Calculated properties

Calculations on iridium silicide (IrSi2) [Pnnm] with HSE yield a formation energy of -0.50 eV per atom.
Calculations on Ba3OS2 [P-3m1] with LAK yield a formation energy of -2.50 eV per atom.
With PET-MAD-S 1.6 (machine-learned potential), we obtain for In3GaP2As2 [Amm2] a formation energy of -0.38 eV per atom.
Calculations on Ge5C [P2_1] with optB88-vdW (remark: doubtful: it includes the strain energy of another functional's geometry) yield a formation energy of 0.52 eV per atom.
With GGA-PBEsol, we obtain for CsKP2O4 [C2] (remark: doubtful: two programs disagree under PBEsol) a formation energy of -1.75 eV per atom.
With r²SCAN+D3(BJ)-ATM, we obtain for ZnIn2GeO6 [P-3m1] a formation energy of -1.41 eV per atom.
With PET-MAD-S 1.6 (machine-learned potential), we obtain for GaIn4As3P2 [R3m] a formation energy of -0.36 eV per atom.
Calculations on platinum copper antimonide (PtCuSb2) [P-3m1] with GGA-PBEsol yield a formation energy of -0.27 eV per atom.
Calculations on TaNiGa intermetallic [I4mm] with r²SCAN+rVV10 yield a formation energy of -0.31 eV per atom.
Calculations on PdPtAg10 intermetallic [C2/m] with rVV10 (remark: doubtful: it includes the strain energy of another functional's geometry) yield a formation energy of -0.01 eV per atom.
With r²SCAN, we obtain for Cu2InGaSe2Te2 [C2] a formation energy of -0.44 eV per atom.
With LDA, we obtain for In2BP3 [I-4m2] (remark: doubtful: it includes the strain energy of another functional's geometry) a formation energy of 0.05 eV per atom.
Calculations on AgGa3P2Se2 [P-4m2] with GGA-PBEsol yield a formation energy of -0.39 eV per atom.
Calculations on CaMnSn [P4/nmm] with GGA-PBEsol yield a formation energy of -0.30 eV per atom.
Calculations on Ba2Bi2O2Te3 [C2/m] with r²SCAN+D3(BJ) (remark: doubtful: it includes the strain energy of another functional's geometry) yield a formation energy of -1.58 eV per atom.
With PET-OMat-S (machine-learned potential), we obtain for Ag2ZnSnS4 [Pc] a formation energy of -0.40 eV per atom.